DFT results

Calculations on one impact of a neutral 25 eV Ar atom on bare Si0.5Ge0.5(100)-p(2×2) with asymmetric dimers (incident along the normal, aimed at a point 0.1 Å from the highest atom, which is Ge, on a line that passes 0.09 Å from Ge at the top and 1.84 Å from Ge 1.7 Å below the top, slab at 0 K) with r2SCAN molecular dynamics (remark: not checked against measurements; a longer run might end differently; one trajectory, not a mean) yield a number of the slab's bonds left broken (between the atoms that remain, after relaxing) of 9 and a number of new bonds in the slab (between the atoms that remain, after relaxing) of 15. Calculations on H_i in amorphous InGaZnO4 with a low mass density of 4.75 g/cm³ (mean over O[3In+1Zn] environments) with r2SCAN (remark: a learned potential made the glass; not checked against measurements) yield an energy relative to the average O site (charge +1) of 0.15 eV. Calculations on the gas-phase ion-pair formation e⁻ + MoHF4 → MoHF3⁺ + F⁻ + e⁻ with B2GP-PLYP-D3(BJ)//ωB97X-D3(BJ) (remark: not checked against measurements) yield a thermochemical threshold energy at 0 K of 9.97 eV. With transition-state theory on optB88-vdW//r2SCAN+rVV10, we obtain for the reaction N-H* + TaCl5 → N-TaCl4* + HCl on NH2/NH-terminated amorphous Si3N4 (4.3 NH2/nm², 4.3 NH/nm²) (in-plane cell area 1.16 nm², pressure of the gas 10 Pa) (remark: r2SCAN+rVV10 missed its lab check on sticking probabilities; includes a surface proton's move; its edge-sharing tetrahedra may be unusually reactive; one patch of a glass that a learned potential made; the slab has a lower form) a Arrhenius activation energy of the reaction from the adsorbed state (250 °C) of 0.90 eV and a log10 of the rate constant of the reaction from the adsorbed state in s⁻¹ (250 °C) of 4.1.